NiRa2Cl6 (space group Fm-3m) was studied in r2SCAN+U+rVV10, where its EFG asymmetry parameter η at the Ra site equals 0.00.

A native Zn interstitial in ordered Hg0.25Zn0.75Se (space group Pmn21) was studied in r2SCAN+rVV10 with HSE06 band edges (remark: further charges may be stable), where its transition level ε(2+/+) measured from the VBM equals 0.91 eV, its transition level ε(2+/+) measured down from the CBM equals 0.79 eV, its transition level ε(+/0) measured from the VBM equals 0.95 eV and its transition level ε(+/0) measured down from the CBM equals 0.75 eV.

PtCa2Ge2 (space group C2/m) was studied in DFT-r2SCAN, where its principal component of the electric field gradient at the platinum site equals 20.8 ×10²¹ V/m² and its EFG asymmetry parameter η at the Pt site equals 0.27.

Within r2SCAN with HSE06 band edges, a F atom occupying an O lattice site in rhombohedral BiBa2SbO6 is found to have a classical activation barrier to radiationless hole capture at a centre of charge -1 of 0.11 eV and an emission peak energy for radiative hole capture in charge state -1 of 0.71 eV.